Calculated properties

PET-MAD-S 1.6 (machine-learned potential) predicts that CuTe (F-43m, #216) has a Hill shear modulus of 14.71 GPa, an E_VRH of 40.98 GPa, an elastic stiffness c11 of 76.85 GPa, an elastic stiffness c12 of 57.27 GPa, an elastic stiffness c44 of 19.33 GPa and a Poisson's ratio from the Hill-averaged bulk and shear moduli of 0.393.
PBEsol predicts that Mg2CdZnO4 (P4/mmm, #123) has a Hill shear modulus of 79.33 GPa, an E_VRH of 204.2 GPa, an elastic stiffness c11 of 250.8 GPa, an elastic stiffness c12 of 116.0 GPa, an elastic stiffness c13 of 113.4 GPa and an elastic stiffness c33 of 253.3 GPa.
PBEsol gives Sr2InPO6 (Fm-3m, #225) a Hill shear modulus of 97.56 GPa, an E_VRH of 247.1 GPa, an elastic stiffness c11 of 309.1 GPa, an elastic stiffness c12 of 109.8 GPa and an elastic stiffness c44 of 96.21 GPa.
PET-MAD-S 1.6 (machine-learned potential) gives Y2In3GaN6 (Cm) a Hill shear modulus of 43.03 GPa, an E_VRH of 116.2 GPa, a Poisson's ratio from the Hill-averaged bulk and shear moduli of 0.350, a vL (polycrystal) of 5.597 km s⁻¹, a polycrystalline transverse sound velocity of 2.686 km s⁻¹ and a θD from the mean sound velocity of 359.2 K.
PET-MAD-S 1.6+D3(BJ) (machine-learned potential) gives Na2SnMoO6 (R-3, #148) a Hill shear modulus of 52.63 GPa and an E_VRH of 141.8 GPa.
SevenNet-l3i5 (machine-learned potential) gives Sn2GeSi5 (Pm, #6) a Hill shear modulus of 31.12 GPa, an E_VRH of 81.39 GPa, a Poisson's ratio from the Hill-averaged bulk and shear moduli of 0.308, an empirically estimated Vickers hardness of 4.699 GPa, a vL (polycrystal) of 5.386 km s⁻¹ and a polycrystalline transverse sound velocity of 2.839 km s⁻¹.
PBE gives SnSiO4 (F-43m, #216) a Hill shear modulus of 22.22 GPa, an E_VRH of 62.24 GPa, an elastic stiffness c11 of 118.8 GPa, an elastic stiffness c12 of 96.69 GPa and an elastic stiffness c44 of 35.41 GPa.
LDA gives 2H-WSe2 (P63/mmc) a Hill shear modulus of 43.32 GPa, an E_VRH of 103.0 GPa, an elastic stiffness c11 of 212.2 GPa, an elastic stiffness c12 of 41.08 GPa and an elastic stiffness c13 of 12.54 GPa. Experimentally, WSe2 (P63/mmc) has a Young's modulus of 258.6 GPa (monolayer).
PET-OMat-S (machine-learned potential) predicts that YInN2 (P-3m1) has a Hill shear modulus of 93.16 GPa, an E_VRH of 232.8 GPa, an elastic stiffness c11 of 296.4 GPa, an elastic stiffness c12 of 93.12 GPa, an elastic stiffness c13 of 79.29 GPa and an elastic stiffness c33 of 296.7 GPa.
PET-OMat-S (machine-learned potential) predicts that AlGa2N3 (Imm2) (at 8 GPa) has a Hill shear modulus of 114.6 GPa, an E_VRH of 290.9 GPa, a Poisson's ratio from the Hill-averaged bulk and shear moduli of 0.269, a vL (polycrystal) of 8.278 km s⁻¹, a polycrystalline transverse sound velocity of 4.656 km s⁻¹ and a θD from the mean sound velocity of 695.4 K.
MACE-MPA-0 (machine-learned potential) gives Cs2MnCl6 (Fm-3m, #225) a Hill shear modulus of 5.06 GPa, an E_VRH of 12.02 GPa, an elastic stiffness c11 of 13.59 GPa, an elastic stiffness c12 of 2.83 GPa, an elastic stiffness c44 of 4.86 GPa and a Poisson's ratio from the Hill-averaged bulk and shear moduli of 0.188.
MACE-MPA-0 (machine-learned potential) predicts that In2GaTl2Sb5 (Imm2, #44) has a Hill shear modulus of 15.79 GPa, an E_VRH of 41.95 GPa, a Poisson's ratio from the Hill-averaged bulk and shear moduli of 0.328, a vL (polycrystal) of 3.166 km s⁻¹, a polycrystalline transverse sound velocity of 1.601 km s⁻¹ and a θD from the mean sound velocity of 162.6 K.
LDA predicts that GaAlP2 (P3m1, #156) (on the lattice of GaAlAs2) has a Hill shear modulus of 47.01 GPa, an E_VRH of 108.6 GPa, an elastic stiffness c11 of 120.5 GPa, an elastic stiffness c12 of 23.56 GPa and an elastic stiffness c13 of 12.11 GPa.
PET-OMat-S (machine-learned potential) predicts that Ta2ZrN3 (P-6m2, #187) has a Hill shear modulus of 127.8 GPa, an E_VRH of 331.9 GPa, an elastic stiffness c11 of 392.3 GPa, an elastic stiffness c12 of 155.4 GPa, an elastic stiffness c13 of 227.6 GPa and an elastic stiffness c33 of 534.8 GPa.
PET-OMat-S (machine-learned potential) predicts that Mo3W5N8 (Cm, #8) has a Hill shear modulus of 191.6 GPa, an E_VRH of 482.1 GPa, a Poisson's ratio from the Hill-averaged bulk and shear moduli of 0.258, a vL (polycrystal) of 6.632 km s⁻¹, a polycrystalline transverse sound velocity of 3.786 km s⁻¹ and a θD from the mean sound velocity of 576.7 K.
SevenNet-0 (machine-learned potential) predicts that cubic perovskite BaTiO3 (at 4 GPa, started as Imma) has a Hill shear modulus of 104.3 GPa, an E_VRH of 261.5 GPa, an elastic stiffness c11 of 303.6 GPa, an elastic stiffness c12 of 113.4 GPa, an elastic stiffness c44 of 110.9 GPa and a relative enthalpy ΔH vs. the Pm-3m polymorph of 0.00 meV/atom. When BaTiO3 (P4mm) at ambient pressure is measured, the shear modulus is 37 GPa (298 K). When BaTiO3 (cubic, Pm-3m) at ambient pressure is measured, the Young's modulus is 120 GPa (ceramic, above Tc), the C11 is 214 GPa, the C12 is 140 GPa and the C44 is 119 GPa.